amorphous Al2O3 surface with an OH density of 7.2 nm⁻², reaction O-H* + MoO2Cl2 → O-MoO2Cl* + HCl at a full inhibitor layer of HCOOH (bound by HCOOH + OH* → CHO2* + H2O; 4.5 per nm²), 1.11 nm² cell; optB88-vdW//r²SCAN+rVV10 (remark: not checked against measurements; one patch of a glass that a learned potential made; the slab has a lower form); reaction energy to the adsorbed products, relative to the separated reactants 0.49 eV; reaction energy from the separated reactants to the separated products 0.38 eV
the gas-phase dissociation 2-C5F8⁺ → CF3CF2CCCF2 + F⁺, parent molecule: octafluoro-2-pentyne; ωB97M-V//ωB97X-D3(BJ) (remark: not checked against measurements); energy of dissociation at 0 K 10.63 eV
CH4 on Si(111) terminated by one CH3 group per surface Si atom, coverage 0.87 per nm², intact; HSE06-D3//r²SCAN+rVV10 (remark: not checked against measurements); electronic adsorption energy ΔE_ads, exothermic negative -0.11 eV
amorphous oxide with a metal composition of In:Ga:Zn = 4:2:3, O atom (bonded to 3 In; 2.79 Å from the defect) at interstitial H (charge -1; as a hydroxyl; nearest metals Zn at 2.4 Å, In at 2.6 Å, In at 2.6 Å, In at 3.0 Å and In at 3.0 Å); LAK on r²SCAN geometries (remark: such values missed their lab check; a learned potential made the glass; it may ionize in a larger cell; metals trap two of the electrons, and in HSE06 such forms are almost never as stable as charge +1; includes a lasting rearrangement of the glass); ¹⁷O C_Q 4.99 MHz
fluorinated β-Ga2O3(010), with 11.6 F per nm², reaction Ga* + 3 F* + C2H6(g) → Ga vacancy + GaF2(C2H5)(g) + HF(g) at a top Ga atom (originally bonded to 3 F and 2 O), 1.37 nm² cell; HSE06-D3(BJ)//r²SCAN+rVV10 (remark: r2SCAN+rVV10 missed its lab check on which materials etch; the surface is metastable, as it has a lower form); overall reaction energy, normalized per atom removed 4.85 eV
T-phase (P42/nmc) HfO2 (101) film with 6 layers of metal ions and vacuum on both sides, indexed on a 3.6 × 3.6 × 5.2 Å cell, bare, doped with 1 Ba for Hf and 1 O vacancy per 45 Å² cell, dopants in the middle layers; r²SCAN+rVV10 (remark: not checked against measurements; includes the doped film's leaving its phase); solution energy (taking up rock-salt BaO and giving off monoclinic HfO2) 0.181 eV per Ba; absolute difference in vacuum-level step between the doped and undoped films 0.12 eV
wurtzite GaN with Zn on 12.5% of the cation sites and Hf on 12.5% of the cation sites, stress-free, one quasi-random Ga36Zn6Hf6N48 cell; HSE06 on r²SCAN+rVV10 geometries (remark: this method missed its lab check); theoretical bandgap (counting any defect levels) 2.54 eV
amorphous In2O3, In atom (bonded to 5 O at 2.02 to 2.60 Å), defect-free, quenched sample 1; HSE06 on r²SCAN geometries (remark: such values missed their lab check, which had only other elements; a learned potential made the glass; the sign means little, as η is near 1); ¹¹⁵In quadrupolar coupling constant C_Q -334 MHz
gas-phase dissociation Ru(chd)(CO)3 → Ru(CO)3 + chd, chd: 1,3-cyclohexadiene; r²SCAN-D4//ωB97X-D3(BJ) (remark: not checked against measurements); energy required to break the bond at T = 0 K 2.77 eV
α-quartz SiO2 [P3_221], defect pair of a germanium atom occupying a silicon lattice site and a phosphorus atom occupying a silicon lattice site, charge 0, spin 1/2, about C1 symmetry, nucleus: Ge with 4 O at 1.78 to 2.12 Å, part of the defect and with the most spin; r²SCAN on HSE06 geometries (remark: this charge is never the stable one; the isotropic part lacks core polarization); ⁷³Ge Fermi contact hyperfine interaction -866 MHz; b(⁷³Ge) (hyperfine tensor with A∥ = a + 2b) -15.1 MHz
amorphous oxide with a metal composition of In:Ga:Zn = 2:1:2, Zn atom (bonded to 4 O at 1.90 to 2.12 Å), defect-free, quenched sample 4; r²SCAN with semicore states (remark: such values missed their lab check; a learned potential made the glass); electric quadrupole interaction constant C_Q(⁶⁷Zn) 22.4 MHz
gas-phase reaction ReCp(CO)2(PH3) → ReCp(CO)2 + PH3; a collision-limit estimate on ωB97M(2)//PBE0-D3(BJ) (remark: not checked against measurements); upper limit of log10 k∞ (k∞ in s⁻¹) at 200 °C -9.0; upper limit of log10 k∞ (k∞ in s⁻¹) at 300 °C -4.3; upper limit of log10 k∞ (k∞ in s⁻¹) at 400 °C -1.0
bare, unpassivated (001) surface of the monoclinic polymorph of HfO2, surface Hf atom (bonded to 5 O, and to S of the adsorbate; 0.8 Å below the adsorbate-free surface's top heavy atom) beside reacted EtSH (split into C2H5S (on Hf) and H (on O)), coverage 0.95 per nm²; r²SCAN ΔSCF on r²SCAN+rVV10 geometries (remark: its lab check passed, but had no case like this; the surface is metastable, as it has a lower form; other products may be lower; less sure for a transition metal in a compound); XPS chemical shift of Hf 4f7/2 from the substrate component -0.18 eV; Hf 4f7/2 CLS in the initial-state approximation, relative to the substrate peak -0.20 eV; relaxation contribution to the Hf 4f7/2 chemical shift with respect to the substrate peak 0.02 eV
InP (F-43m) with Si on 3.7% of the In sites (7.3×10²⁰ cm⁻³), periodic array of neutral dopants, at the undoped r2SCAN+rVV10 lattice, no spin-orbit coupling; LAK on r²SCAN geometries (remark: not checked against measurements); host-core-aligned shift of the valence band maximum (VBM) with doping -0.053 eV; unfolded spectral weight of the valence band maximum 96 %; Si contribution to the valence band maximum 0.3 %; CBM shift upon doping, with host-core alignment -0.244 eV; band-unfolding weight of the CBM state 73 %; atom-projected weight of Si at the conduction band edge E_C 7.2 %
bare Mo(110), C atom (in C2H5; bonded to 3 H and C, and to Mo of the surface) of reacted EtI (split into C2H5 (on Mo) and I (on Mo)), coverage 0.89 per nm²; r²SCAN ΔSCF on r²SCAN+rVV10 geometries (remark: not checked against measurements; other products may be lower); core-level C 1s binding-energy shift (relative to C bonded to 3 H and C in gaseous EtI, after adding the adsorbate-free surface's work function) -1.25 eV; initial-state part of the C 1s shift (relative to C bonded to 3 H and C in gaseous EtI, after adding the adsorbate-free surface's work function) 1.67 eV; final-state (screening) part of the C 1s shift (relative to C bonded to 3 H and C in gaseous EtI, after adding the adsorbate-free surface's work function) -2.92 eV
intermediate of the gas-phase ligand exchange Ni(CH2CHCH2)Cp + AlCl3 → NiCpCl + Al(CH2CHCH2)Cl2, singlet, with both the old and the new bonds; ωB97X-D3(BJ) (remark: spin-contaminated); entropy minus the summed entropies of the isolated reactants, all at 1 bar and 298 K -170.0 J/(mol K); Σq_Hirshfeld (atoms of reactant 1) 0.24 e; magnitude of the net spin population on the first reactant's atoms 0.01
CoSi [P2_13], free-standing [110] nanowire (d = 1 nm), 46 atoms per repeat, as Co23Si23; RPBE on rescaled r²SCAN geometries (remark: not checked against measurements); formation energy per atom relative to the parent bulk crystal at 0 K 0.558 eV/atom; surface excess energy based on nominal area at 0 K 2.05 J m-2
gas-phase reaction CoCl2 + H2 → CoHCl + HCl; PBE0-D3(BJ) (remark: not checked against measurements; the saddle lies below the separated products; oxidative addition wasn't searched); ΔH^‡ at 298 K for one step, referenced to isolated reactants 123.0 kJ mol⁻¹; activation entropy at 298 K and 1 bar for a single step, relative to separated reactants -87 J/(mol K)
InGaZnO4 [P2/m], lithium atom occupying a zinc lattice site, with its cations ordered, in its lowest form at each charge; DD-r²SCAN (remark: the supercell may bias an open shell's anisotropy; not checked against measurements); slope of the defect formation energy versus biaxial strain in the (001) plane (tensile positive) for charge state 0 27 meV/%; formation energy change per unit tensile strain under [100] uniaxial stress, defect charge 0 -3 meV/%
gas-phase formation of Nb(HCOO)I4 and HI from NbI5 and HCOOH by protonolysis; r²SCAN-D4//ωB97X-D3(BJ) (remark: the same calculation in ωB97M-V missed its lab check on transition metals' reaction enthalpies); reaction enthalpy ΔH_r (298 K) -17.0 kJ mol⁻¹
the reaction CHC* → C2* + H* on Si-terminated PtSi(011) (axes b < a < c); rev-vdW-DF2; C–H distance in the transition state, breaking bond 1.63 Å; abs(ν_imag) at the TS, rigid slab 903 1/cm; net Bader charge of the adsorbate at the transition state -1.46 e; zero-point vibrational energy correction to the forward reaction barrier -0.15 eV
the gas-phase dissociative electron attachment e⁻ + Hf(vinyl)Cl3 → HfCl3 + C2H3⁻; CCSD(T)//ωB97X-D3(BJ) (remark: not checked against measurements); thermodynamic energy threshold E_thr at 0 K 3.04 eV
reaction GeCl4(g) + SiH4(g) → GeCl3SiH3(g) + HCl(g); r²SCAN-D4//ωB97X-D3(BJ) (remark: not checked against measurements); reaction enthalpy ΔH_r (298 K) 33.8 kJ mol⁻¹
4H-SiC [P63mc], vacancy of C, 4H polytype, charge -2, on the C site with 4 Si at 1.89 Å; r²SCAN (remark: the vacancy's electrons may be shared out unevenly); q_Bader(Si) for one atom 3.2 Å from the defect center 2.73 e